Calculated properties

α-cristobalite SiO2(101) with 4.9 single silanols per nm², band of the O-H stretch of OH bonded to Hf (the 3rd highest in wavenumber of 3 such; one mode per cell) at the reacting site before the step Hf-O-H* + Hf(NMe2)4 → Hf-O-Hf(NMe2)3* + HNMe2 (earlier: HfCl4 binds at O-H and loses Cl as HCl, then H2O replaces the grafted group's Cl with OH, releasing HCl (three times)), 1.6 nm² cell
functional: r2SCAN+rVV10
remark: not checked against measurements
IR intensity per cell from the dynamic dipole normal to the surface: 20 km/mol

β-Si₃N₄(0001) with 6.0 NH₂/nm² and 6.0 NH/nm², band of the C-C stretch of CH3 bonded to C (mixed with the N-C stretch of CH3 bonded to N; the higher in wavenumber of 2 such; 2 modes per cell) at the reacting site before the step N-Hf(NH2)(NEtMe)2* + NH3 → N-Hf(NH2)2(NEtMe)* + HNEtMe (earlier: Hf(NEtMe)4 binds at N-H and loses NEtMe as HNEtMe, then NH3 replaces the grafted group's NEtMe with NH2, releasing HNEtMe), simulation cell of 1.5 nm²
functional: DFT (PBEsol)
remark: not checked against measurements; rough, from few k-points
IR intensity per cell summed over both in-plane directions: 37 km/mol

bare Mo(110) surface, band of the antisymmetric deformation of CH3 bonded to three Mo (the higher in wavenumber of 2 such; one mode per cell) at the reacting site after the step OMe* → O* + CH3* (earlier: OMe is adsorbed alone), simulation cell of 1.1 nm²
functional: DFT (PBEsol)
remark: not checked against measurements; the product may have lower forms
IR intensity per cell from the dynamic dipole normal to the surface: 0.0 km/mol

silicon (111) surface terminated with one OH group per outermost atom, band of the Si-O stretch of OH bonded to Hf and Si (2 modes per cell) at the reacting site after the step O-H* + HfCl4 → O-HfCl3* + HCl, simulation cell of 1.2 nm²
functional: DFT (PBEsol)
remark: not checked against measurements; an idealized termination; the product may have lower forms
IR intensity per cell from the dynamic dipole normal to the surface: 24 km/mol

(2×2)-O/Ru(0001), 0.25 ML in hcp hollow sites, band of the antisymmetric deformation of CH3 bonded to In (mixed with the antisymmetric deformation of CH3 bonded to Ru; 4 modes per cell) at the reacting site after the step InMe3 → InMe2* + Me*, simulation cell of 1.0 nm²
functional: rev-vdW-DF2
remark: not checked against measurements; the product may have lower forms
IR intensity per cell from the dynamic dipole normal to the surface: 1.6 km/mol

hydroxylated monoclinic HfO₂(001) (bridging OH density 7.6 nm⁻²), band of the rock of CH3 bonded to Si (the 3rd highest in wavenumber of 3 such; one mode per cell) at the reacting site after the step O-H* + SiMe3(NMe2) → O-SiMe3* + HNMe2, simulation cell of 1.1 nm²
functional: r2SCAN+rVV10
remark: not checked against measurements; the product may have lower forms
IR intensity per cell from the dynamic dipole normal to the surface: 0.2 km/mol

a-Al₂O₃ with 7.2 surface OH sites per nm², band of the O-H stretch of hydrogen-bonded OH bonded to two Al (the lower in wavenumber of 2 such; one mode per cell), simulation cell of 1.1 nm²
functional: rev-vdW-DF2
remark: not checked against measurements; one small patch, and a learned potential made the glass
IR intensity per cell from the dynamic dipole normal to the surface: 61 km/mol